First-principles data

At the r2SCAN+rVV10 level, a free-standing (100) film of 6 cation layers cut from polar orthorhombic (Pca21) Hf0.5Zr0.5O2 (polar axis c, Hf and Zr in alternate planes, 1×2 cell, bare, doped with 1 Ba for Hf and 1 O vacancy per 51 Å² cell, dopants in the second cation layer at the face with the lower vacuum level before doping) (remark: not checked against measurements; includes a lasting rearrangement of the host) shows a solution energy per Ba, taking up rock-salt BaO and giving off monoclinic HfO₂ of 0.859 eV per Ba and a dopant-induced change in the vacuum energy difference across the slab (surface with higher E_vac before doping minus the opposite surface) of 0.32 eV.

At the r2SCAN on r2SCAN+rVV10 geometries level, free-standing rs-MgO(100) (bulk space group Fm-3m, thickness of 7 cation layers) (p(3×3), clean surfaces, 1 Ba on Mg sites per 79 Å², dopants in the top cation layer) (remark: not checked against measurements) shows a solution energy (taking up rock-salt BaO and giving off rock-salt MgO) of -0.046 eV per Ba and a change in the vacuum level difference across the slab relative to the undoped slab (surface closer to the dopants minus surface farther away) of -1.39 eV.